Computed values

[r²SCAN] rhombohedral Bi₂Na₂Si₃Sr₈ (R3̄m): total magnetic moment per atom = 0.00 μ_B/atom
[r²SCAN+U] tetragonal Ba₃Co₂O₆ (I4/mmm): largest site-resolved magnetic moment = 2.72 μB, saturation magnetic polarisation J_s = 0.00 T, energy by which FM order is favored over the best competing order = -184 meV per magnetic atom